compound	space group	system	theory	remark	result
tetragonal Ni4RuW10	P42/mnm	-	PBE	-	largest local spin magnetic moment μ_spin 0.000 Bohr magnetons
monoclinic MnCdS2	Cm	uniaxial strain ε = -2.4% along [010]	PBE	-	largest local spin magnetic moment μ_spin 4.001 Bohr magnetons
Y2PdNi2	P4/mbm	-	PBE	-	largest local spin magnetic moment μ_spin 0.000 Bohr magnetons
tetragonal Ni4Fe8As5	I4/m	-	PBE	-	largest local spin magnetic moment μ_spin 1.870 Bohr magnetons
Cr2Mn3B2	C2/c	-	PBE	-	largest local spin magnetic moment μ_spin 0.000 Bohr magnetons
hexagonal CrTiN2	P-6m2	under 4 GPa pressure	r2SCAN	doubtful: differences from other cells or methods may come from unequal k-meshes, smearings or other settings	largest local spin magnetic moment μ_spin 1.415 Bohr magnetons
Ca3Mn2O7	Cmc21	-1.5% uniaxial strain along [001]	r2SCAN	-	largest local spin magnetic moment μ_spin 2.752 Bohr magnetons; energy difference ΔE with respect to the unstrained lattice 1.527 meV atom⁻¹; uniaxial stress (+ tensile, − compressive) -2.856 GPa
CuCr2O3	C2/m	-	r2SCAN	-	largest local spin magnetic moment μ_spin 3.531 Bohr magnetons